Q: What does r²SCAN give for IrGaSn [I4/mmm]?
A: The enthalpy of formation is -0.34 eV per atom.

Q: What does r²SCAN+rVV10 give for C2H2Cu3I2N3 [P2/c]?
A: The enthalpy of formation is -0.03 eV per atom.

Q: What does r²SCAN+rVV10 give for Na3HoBr6 [R3]?
A: The enthalpy of formation is -1.93 eV per atom.

Q: What does r²SCAN+rVV10 give for As$_3$Se$_4$ [C2/m, no. 12]?
A: The enthalpy of formation is -0.01 eV per atom.

Task: estimate the r²SCAN+U+rVV10 result for Co(OH)F [R3m].
Answer: enthalpy of formation -1.62 eV per atom

Q: What does r²SCAN give for RhTaHf$_2$ [P4/mmm, no. 123]?
A: The enthalpy of formation is -0.45 eV per atom.

Task: estimate the r²SCAN result for Cd$_2$LaNaO$_4$ [I4/mmm, no. 139].
Answer: enthalpy of formation -2.04 eV per atom

Q: What does r²SCAN give for Cs2NpIr3O12 [R-3m]?
A: The enthalpy of formation is -1.55 eV per atom.

Q: What does r²SCAN give for ErTb$_2$N$_3$ [P$\bar{3}$m1, no. 164]?
A: The enthalpy of formation is -1.98 eV per atom.

Task: estimate the r²SCAN result for ZrNb2Ge [Cmcm].
Answer: enthalpy of formation -0.56 eV per atom

Q: What does r²SCAN give for CeBePuN3 [P21/m]?
A: The enthalpy of formation is -1.41 eV per atom.

Task: estimate the r²SCAN+U result for CuSe$_3$O$_9$ [Cc, no. 9].
Answer: enthalpy of formation -0.68 eV per atom

Q: What does r²SCAN give for Zn$_9$Ti$_2$La [R$\bar{3}$m, no. 166]?
A: The enthalpy of formation is -0.29 eV per atom.

Task: estimate the r²SCAN result for PtRhBa$_2$Ge [P4/nmm, no. 129].
Answer: enthalpy of formation -0.79 eV per atom

Q: What does r²SCAN give for ordered CaMg$_{0.5}$Zn$_{1.5}$Au$_2$ [P$\bar{4}$m2, no. 115]?
A: The enthalpy of formation is -0.56 eV per atom.

Q: What does r²SCAN+U+rVV10 give for V$_3$OF$_{11}$ [P$\bar{1}$, no. 2]?
A: The enthalpy of formation is -2.87 eV per atom.

Task: estimate the r²SCAN result for OsCa$_2$Na$_3$O$_6$ [C2/m, no. 12].
Answer: enthalpy of formation -2.16 eV per atom

Task: estimate the r²SCAN+rVV10 result for V$_2$PtSe$_6$ [C2/m, no. 12].
Answer: enthalpy of formation -0.63 eV per atom

Q: What does r²SCAN+U give for SrV2O4 [Pmmn]?
A: The enthalpy of formation is -2.75 eV per atom.

Q: What does r²SCAN give for GaCuV$_2$ [Pmmm, no. 47]?
A: The enthalpy of formation is -0.18 eV per atom.

Q: What does r²SCAN give for MgKCs$_2$F$_6$ [Fm$\bar{3}$m, no. 225]?
A: The enthalpy of formation is -2.92 eV per atom.

Task: estimate the r²SCAN+rVV10 result for Fr2PtH4 [I4/mmm].
Answer: enthalpy of formation -0.43 eV per atom

Q: What does r²SCAN give for Zn$_2$CoFe [P4mm, no. 99]?
A: The enthalpy of formation is -0.04 eV per atom.

Task: estimate the r²SCAN result for CaYCuS3 [Pnma].
Answer: enthalpy of formation -1.88 eV per atom